Calculated properties

In3GaAl2Sb6 (P3m1, trigonal) (-1% biaxial strain in the (11-20) plane) was studied in PET-OMat-S (machine-learned potential), where its energy relative to the unstrained structure equals 1.728 meV per atom and its average in-plane stress (tensile positive) equals -0.834 GPa.